[PBEsol+D3(BJ)] trirutile-type MgBi2O6(001) surface, 4.9 Å thin film: electron affinity = 6.36 eV
[DFT-PBEsol] KBr2 (C2/m), (010) surface, 4.9 Å film: electron affinity = 3.90 eV